Simulation summary

PBEsol run on CaBeSi2As4 (I-4) (remark: doubtful) finished: CBM effective mass = 0.25 m₀
HISS run on Al₂ZnO₄ (Cmcm) finished: CBM effective mass = 0.39 m₀
BEEF-vdW run on Hf₂Na₂O₅ (C2/m) finished: CBM effective mass = 0.54 m₀
r2SCAN run on BeCuP (F-43m) finished: CBM effective mass = 0.42 m₀
HSE06 run on BaCaIn2AsP (C2/m) (remark: doubtful) finished: CBM effective mass = 0.18 m₀
PBEsol run on ordered Rb₀.₄Li₀.₆I (C2/m) finished: CBM effective mass = 0.30 m₀
HSE06 run on GaAl3P2Sb2 (Cm) finished: CBM effective mass = 0.23 m₀
LDA run on Ag₂MgSiSe₄ (I4̄2m) finished: CBM effective mass = 0.10 m₀
LDA run on AlLuB₂O₆ (R3̄) finished: CBM effective mass = 1.35 m₀
PBEsol run on BaLi₂SiO₄ (I4̄2m) finished: CBM effective mass = 0.49 m₀
optB88-vdW run on Ru₃Ti₂Sb₂ (R3m) finished: CBM effective mass = 0.67 m₀
PBEsol+D3 run on BaSrTeBr2 (P2/m) finished: CBM effective mass = 0.45 m₀
PBEsol run on TaLaBa₂S₆ (R3̄) finished: CBM effective mass = 0.42 m₀
PBEsol run on Pb₄Rb₃CsBr₁₂ (Pm) finished: CBM effective mass = 0.59 m₀
TASK run on ZnSiN₂ (R3m) finished: CBM effective mass = 0.28 m₀
PBEsol run on Al₂CdZnAs₂O₂ (P2₁) finished: CBM effective mass = 0.10 m₀
r2SCAN run on Sn4ZnPbS2Te4 (Cm) finished: CBM effective mass = 0.32 m₀
r2SCAN run on LuAcNa₂S₄ (P2/m) (remark: doubtful) finished: CBM effective mass = 0.55 m₀
HSE06 run on HfK₂F₄BrCl (Cm) finished: CBM effective mass = 2.27 m₀
PBEsol run on K4ZnBi2 (R-3m) finished: CBM effective mass = 0.18 m₀
HSE06 run on LuK₂RbBr₆ (R3) finished: CBM effective mass = 0.38 m₀
r2SCAN run on ordered Al₁.₅Ga₀.₅Se₃ (Cm) finished: CBM effective mass = 0.42 m₀
LDA run on RbNaTe (F4̄3m) finished: CBM effective mass = 0.25 m₀
LDA run on ordered CsI₂.₅Cl₀.₅ (R3̄m) finished: CBM effective mass = 2.09 m₀